Computed values

Crystal & System & Method & Remark & log rate (base 10, s⁻¹ per free site) with the gas at 1 Torr as the initial state, at 300 °C & log rate (base 10, s⁻¹ per free site) with the gas at 1 Torr as the initial state, at 400 °C & log rate (base 10, s⁻¹ per free site) with the gas at 1 Torr as the initial state, at 500 °C & log10 k (s⁻¹) for barrier crossing from the adsorbed state, 300 °C & log10 k (s⁻¹) for barrier crossing from the adsorbed state, 400 °C & log10 k (s⁻¹) for barrier crossing from the adsorbed state, 500 °C \\
\hline
chlorine-passivated germanium (001) surface with 2×1 periodicity & reaction P(SiH3)3(g) + Cl* → P(SiH3)2* + SiH3Cl(g) (exchange with a surface group; the two bonds swap partners) at a surface Sn atom next to Ge, 2.56 nm² simulation cell & transition-state theory on ωB97M-V//r2SCAN+rVV10 & not checked against measurements & -2.2 & -1.9 & -1.8 & 6.1 & 7.0 & 7.7 \\